First-principles data

With MS-PBEl, we obtain for monoclinic C₄H₇I₂NS₂ (space group Cc) (at 5 GPa) (remark: doubtful) a directionally averaged hole effective mass (harmonic mean) of 2.310 m₀.
With DFT (PBEsol), we obtain for trigonal SrTiV₂O₈ (space group P-3m1) (started as P-3) a V/N of 14.5 Å^3/atom.
Calculations on tetragonal SnPb₄SeTe₄ (space group I4/mmm) with PET-MAD-S 1.6 (machine-learned potential) yield a V/N of 33.7 Å^3/atom.
Calculations on triclinic C₆H₁₀N₂₂O₄ (space group P-1) (at 1.5 GPa) with HSE06+D3(BJ) yield a computed bandgap energy of 3.97 eV.
With HSE06+D3, we obtain for trigonal Ti₃Br₂Cl₄ (space group P3m1) a V/N of 20.6 Å^3/atom.
Calculations on Zr2Si (space group I4/mcm) (+0.75% uniaxial strain along [001]) with DFT (PBEsol) yield a DOS within ~0.2 eV of E_F of 0.566 states/eV per atom, a strain energy of 0.734 meV atom⁻¹ and a uniaxial stress (tension positive) of 1.494 GPa.
Calculations on tetragonal Hf₈In (space group I4/mmm) with DFT (PBEsol) yield a DOS within ~0.2 eV of E_F of 1.006 states/eV per atom.
With PET-MAD-S 1.6 (machine-learned potential), we obtain for orthorhombic In₃Ga₂PSb₄ (space group Imm2) an isotropic shear modulus μ (Hill approximation) of 25.13 GPa, a modulus of elasticity (Hill average) of 64.30 GPa, a ν (Hill average) of 0.279, an empirically estimated Vickers hardness of 3.795 GPa, a longitudinal wave speed c_L in a polycrystal of 3.878 km/s and a transverse sound velocity v_t of the polycrystalline aggregate of 2.147 km/s.